{"compound": "trigonal C6 Nb5 Si1", "space_group": "P31m", "method": "PBE", "remark": "doubtful: the cell and its end members may not have kept one structure", "mixing enthalpy with respect to P63mc SiC and P63mc NbC [meV/atom]": 184.9}